1. the reaction Ru(dmbd)(CO)3* → Ru(CO)3* + dmbd* on Ru(0001) precovered with 7.5 H per nm², 1.59 nm² cell, dmbd: 2,3-dimethylbutadiene: optB88-vdW//rev-vdW-DF2 (remark: the same calculation in rev-vdW-DF2 missed its lab check on clean surfaces' barriers; a ligand is bound by another atom than usual; DFT didn't follow the whole path) ETS − EIS, with the adsorbed reactant as initial state 1.41 eV
2. the reaction Mo(cyclo[C(CHCH3)CHCHCHCHCH])(PhEt)* → Mo(PhEt)* + cyclo[C(CHCH3)CHCHCHCHCH]* on Mo(110), PhEt: ethylbenzene: optB88-vdW//rev-vdW-DF2 (remark: the same calculation in rev-vdW-DF2 missed its lab check; the barrier may be far too high, as the path may not begin at the reactant's lowest pose) ETS − EIS, with the adsorbed reactant as initial state 0.53 eV